Calculated properties

rhombohedral PtCs5SeI [R3m, No. 160], NSP calculation by r2SCAN -> formation energy -0.9 eV per atom
orthorhombic TaLaON2 [Fmmm, No. 69] by HSE06 -> formation energy -2.0 eV per atom
hexagonal ReWC [P63/mmc, No. 194] by r2SCAN -> formation energy 0.2 eV per atom
rhombohedral VCl3 [R-3, No. 148] by r²SCAN+rVV10 -> formation energy -1.7 eV per atom; vs measured: formation enthalpy -573 kJ/mol (298 K)
trigonal Al2CeSi2 [P-3m1, No. 164] by r2SCAN -> formation energy -0.4 eV per atom
In2SiTe5 [Imm2] by r2SCAN -> formation energy -0.3 eV per atom
rhombohedral Gd3NaAs2S2 [R-3m, No. 166] by r²SCAN+rVV10 -> formation energy -1.9 eV per atom
NaO3 [Pmmn] by r²SCAN+rVV10 -> formation energy -0.6 eV per atom
monoclinic MoTiLaSrO6 [Pc, No. 7] by r2SCAN -> formation energy -3.1 eV per atom
monoclinic Fe2Se3 [C2/m, No. 12] by r2SCAN -> formation energy -0.3 eV per atom
MgZnTi2O6 [R-3] by r2SCAN -> formation energy -2.9 eV per atom
α-RbN3 by r²SCAN+rVV10 -> formation energy -0.2 eV per atom; vs measured: formation enthalpy -0.29 kJ/mol, or -0.000751 eV/atom
tetragonal URh2O6 [P42/mnm, No. 136] by PBEsol -> formation energy -1.8 eV per atom
Rh2CdPb2 [P4/mbm] by r2SCAN -> formation energy -0.1 eV per atom
inverse perovskite InLu3N by r²SCAN+rVV10 -> formation energy -1.2 eV per atom
tetragonal BeSrF4 [I41/a, No. 88] by PBE -> formation energy -3.6 eV per atom
YPtSb [P63mc] by r2SCAN -> formation energy -1.2 eV per atom
triclinic MgBe2BP3O12 [P1, No. 1] by HSE06 -> formation energy -2.6 eV per atom
rhombohedral ZrHfO2S2 [R-3m, No. 166] by r²SCAN+rVV10 -> formation energy -2.8 eV per atom
Li2TiF6 [P42/mnm] by r²SCAN+U -> formation energy -3.5 eV per atom
orthorhombic Al4Na3Si2 [Imm2, No. 44], NSP calculation by r2SCAN -> formation energy 0.0 eV per atom
CoRhGe2 [P21/m], no spin by r2SCAN -> formation energy -0.3 eV per atom
tetragonal CrBa4Se5 [P4/nmm, No. 129] by r²SCAN+rVV10 -> formation energy -2.0 eV per atom
FeZrTe [F-43m] by r²SCAN+rVV10 -> formation energy -0.5 eV per atom
hexagonal ZnMo3Sc2 [P63/mmc, No. 194] by PBE -> formation energy -0.1 eV per atom
MnFe2CoRh2 [P-3m1] by r2SCAN -> formation energy -0.3 eV per atom
Cr5ReB3 [Ima2] by r2SCAN -> formation energy -0.2 eV per atom
cubic SnCeSrBaO6 [F-43m, No. 216] by r2SCAN -> formation energy -2.9 eV per atom
orthorhombic MgLi14O8 [Imm2, No. 44] by r2SCAN -> formation energy -2.0 eV per atom
rhombohedral Ir3Ba2B2 [R-3m, No. 166], NSP calculation by r2SCAN -> formation energy -0.4 eV per atom
orthorhombic PtIrW [Pnma, No. 62] by r2SCAN -> formation energy -0.3 eV per atom
wurtzite CoO [P63mc, No. 186] by r²SCAN+rVV10 -> formation energy -1.1 eV per atom; vs measured: CoO (cubic, Fm-3m): formation enthalpy -239.3 kJ/mol (298 K)